Simulation summary

## B2 SmRh(111) deposited on rhombohedral B(10-11)
r²SCAN+rVV10 with HSE06 band edges results
remark: this method failed a lab check: a barrier's change between two metals on one substrate; 4f levels left out
Schottky barrier Φ$_n$: 1.27 eV
Schottky barrier Φ$_p$: 0.79 eV

## Fddd TiGe2(010) on Pm-3m LaZn(100)
r²SCAN+rVV10 results
work of separation W$_{sep}$: 2.60 J/m^2
shortest nearest-neighbor distance across the interface: 2.50 angstrom
contact potential: 0.63 eV

## cubic NbC(100)/tetragonal CuGaSe$_2$(110)
r²SCAN+rVV10 results
shortest nearest-neighbor distance across the interface: 2.03 angstrom
interface dipole barrier: -1.28 eV

## crystalline TaTiC$_2$ gate electrode on ZrO$_2$, interfacial oxygen 7 nm⁻²
r²SCAN results
remark: a learned potential made the glass
vacuum work function of the separated metal slab: 5.330 eV

## substitutional N on the Si site at the Ti$_5$Si$_3$(10-11)/Si(001) interface, sheet concentration of 1.69×10¹⁴ atoms/cm²
r²SCAN results
remark: another sort of site lies lower; an idealized interface; this method failed its lab check
electron barrier change due to interface doping, Φ$_{Bn}$(doped) − Φ$_{Bn}$(clean): -0.01 eV

## cubic AlP(110)/cubic ZnSe(110) stack
r²SCAN+rVV10 with dielectric-dependent hybrid r²SCAN band edges results
remark: this method missed its lab check
electron barrier from the substrate into the film: -0.26 eV

## cubic PbS(110)/α-Ge$_3$N$_4$(10-10)
r²SCAN+rVV10 results
work of separation W$_{sep}$: 1.63 J/m^2
shortest nearest-neighbor distance across the interface: 2.18 angstrom
interface dipole barrier: -1.29 eV

## tetragonal Zr$_3$Te(110)/C49 ZrSi$_2$(010)
r²SCAN+rVV10 results
work of separation W$_{sep}$: 4.79 J/m^2
shortest nearest-neighbor distance across the interface: 2.59 angstrom
contact potential: -1.85 eV

## orthorhombic CaAg(010)/low-BaSi$_2$O$_5$(100)
r²SCAN+rVV10 results
shortest nearest-neighbor distance across the interface: 2.43 angstrom
interface dipole barrier: 2.94 eV

## α-Ti$_2$Se(010)/CaFe2O4-type SrY$_2$O$_4$(100)
r²SCAN+rVV10 results
remark: this method failed a lab check: work of separation
work of separation W$_{sep}$: 1.61 J/m^2

## TiSi$_2$ contact on Ga$_2$AsP(001)
r²SCAN with HSE06 band edges results
remark: this method failed a lab check: a barrier's change between two contacts on one III–V crystal; this method failed a lab check: a barrier's change between two nitrides or other such compounds on Si or Ge
Schottky barrier Φ$_n$: 0.98 eV
Schottky barrier Φ$_p$: 0.83 eV

## tetragonal NbAs(103)/rhombohedral KErS$_2$(10-14)
r²SCAN+rVV10 results
remark: this method failed a lab check: work of separation
work of separation W$_{sep}$: 0.65 J/m^2

## LaPd$_5$ contact on 3C-SiC(100)
r²SCAN with HSE06 band edges results
remark: this method failed its lab check
Schottky barrier Φ$_n$: 0.70 eV
Schottky barrier Φ$_p$: 1.52 eV

## HfC contact on 4H-SiC(0001)
r²SCAN with HSE06 band edges results
remark: this method failed its lab check
Schottky barrier Φ$_n$: 1.41 eV
Schottky barrier Φ$_p$: 1.72 eV

## cubic MgPd(110) deposited on chalcopyrite AgInTe$_2$(110)
r²SCAN+rVV10 with HSE06 band edges results
remark: this method failed a lab check: a barrier's change between two metals on one substrate
Schottky barrier Φ$_n$: 0.13 eV
Schottky barrier Φ$_p$: 0.67 eV

## Rh$_2$Ge contact on CdSe(0001)
r²SCAN results
interfacial energy σ: 0.84 J/m^2

## SrZrO3/NaTaO3 on KTaO3(001)
a dielectric-dependent hybrid + spin-orbit coupling results
hole barrier from the first layer into the second layer: -0.305 eV
calculated energy gap of the first layer: 5.897 eV
calculated energy gap of the second layer: 4.064 eV

## Ir contact on AlP(110)
r²SCAN results
interfacial energy σ: 0.00 J/m^2

## Rh(111) on LiF(001) (rock salt structure)
r²SCAN+rVV10 results
remark: this method failed a lab check: a work of adhesion's change between two substrates
work of separation W$_{sep}$: 0.45 J/m^2
W$_{adh}$ (upper limit 2 × metal surface energy): 0.45 J/m^2
contact angle (CA): 146 deg

## cubic LaPb$_3$(110)/B3 AlSb(110)
r²SCAN+rVV10 results
remark: this method failed a lab check: work of separation
work of separation W$_{sep}$: 0.98 J/m^2

## TiSi$_2$(021) (Cmcm)/orthorhombic Ru$_2$Si(010)
r²SCAN+rVV10 results
work of separation W$_{sep}$: 3.86 J/m^2
shortest nearest-neighbor distance across the interface: 2.24 angstrom
contact potential: -0.07 eV

## monolayer SnS$_2$ contacted by Td-MoTe$_2$
r²SCAN+rVV10 results
W$_{ad}$ (unrelaxed): 0.232 J/m^2
vertical distance between the monolayer and the surface: 3.428 angstrom
WF of the contact: 4.774 eV
VL shift on addition of the two-dimensional layer: 0.435 eV

## Mg contact on CdTe(001)
r²SCAN results
interfacial energy σ: -0.73 J/m^2

## Al$_{0.75}$Ga$_{0.25}$N/Al$_{0.9375}$Ga$_{0.0625}$N heterojunction on AlN(0001)
HSE06 + spin-orbit coupling results
electron barrier from the first layer into the second layer: 0.329 eV
calculated energy gap of the first layer: 5.042 eV
calculated energy gap of the second layer: 5.474 eV

## largely disordered SrZr on amorphous ZrO2 with 4.5 O/nm² between them
r²SCAN results
remark: a learned potential made the glass; this method failed its lab check
effective work function: 3.572 eV

## I-42d ZnSnP2(100) on F-43m CuBr(100), fit 2
r²SCAN+rVV10 results
ideal work of separation: 1.10 J/m^2
distance between the closest film and substrate atoms: 2.17 angstrom
interface dipole potential step: -0.42 eV

## monoclinic As$_2$Te$_3$(100)/orthorhombic LaBO$_3$(100) stack
r²SCAN+rVV10 with HSE06 band edges results
hole barrier from the film into the substrate: 2.25 eV
electron barrier from the substrate into the film: -3.82 eV

## Rh(111)/MgGa$_2$O$_4$(001)
r²SCAN+rVV10 with HSE06 band edges results
Schottky barrier Φ$_n$: 1.91 eV

## NbSi$_2$ contact on Ga$_2$AsP(110)
r²SCAN results
interfacial energy σ: 1.27 J/m^2

## orthorhombic Mo$_2$C(010) deposited on rhombohedral MgTiO$_3$(10-14)
r²SCAN+rVV10 with HSE06 band edges results
remark: this method failed a lab check: a barrier's change between two metals on one substrate
Schottky barrier Φ$_n$: 0.82 eV
Schottky barrier Φ$_p$: 4.44 eV

## tetragonal CuAlSe$_2$(110)/tetragonal AlInP$_2$(100) [zincblende (110)] stack
r²SCAN+rVV10 with dielectric-dependent hybrid r²SCAN band edges results
remark: not checked against measurements
hole barrier from the film into the substrate: -0.05 eV
electron barrier from the substrate into the film: 0.13 eV

## tetragonal MnIr(112)/cubic ZnS(110)
r²SCAN+rVV10 results
remark: this method failed a lab check: work of separation
work of separation W$_{sep}$: 1.91 J/m^2